DFT results

Zn(NH3)CO3 (Pna21) by r2SCAN+rVV10 shifted to the HSE06 gap → real part of the refractive index for E ∥ a at 589 nm 1.61, refractive index along the b axis at 589 nm 1.58, refractive index along the c axis at 589 nm 1.52
C26H30Cl2F2N4O2Pd (P-1) by r2SCAN+rVV10 → cell volume per atom 9 Å³ per atom
La2FeRuAs2O2 (P-4m2) by DFT-r2SCAN → partial DOS of O 2p states at EF per eV and O atom 0.005
hafnium oxide (HfO2) (Pbcn) by DFT-r2SCAN → occupation n_5d per Hf atom 1.6, normalized first moment of the occupied Hf 5d projected density of states about the VBM -2.98 eV, occupation n_2p per O atom 5.0, normalized first moment of the occupied O 2p projected density of states about the VBM -1.95 eV
lead cadmium telluride (Pb4CdTe5) (I4/mmm) by r2SCAN shifted to the HSE06 gap+SOC → ordinary-ray index of refraction at a wavelength of 589 nm 5.29, refractive index along the c axis at 589 nm 3.80
magnesium iridium germanide (MgIrGe2) (Cmcm), 193Ir Mössbauer resonance by DFT-r2SCAN → Ir Mössbauer shift δ (w.r.t. Ir metal) 0.33 mm/s
C5H10F2N2 (C2/c) by r2SCAN+rVV10 → elastic shear modulus 5.3 GPa, modulus of elasticity 13.9 GPa, Poisson's coefficient ν 0.31, mass density 1.48 g/cc, bulk modulus of elasticity 11.7 GPa, universal anisotropy index (5G_V/GR + KV/KR − 6) 2.0
Ti-Pd-Bi compound Ti4PdBi (C2/m) by DFT-r2SCAN → occupation n_3d per Ti atom 2.9, occupied Ti 3d band center relative to the Fermi level -1.44 eV, occupation n_4d per Pd atom 9.2, occupied Pd 4d band center relative to the Fermi level -3.78 eV, occupation n_6s per Bi atom 1.7, occupied Bi 6s band center relative to the Fermi level -11.97 eV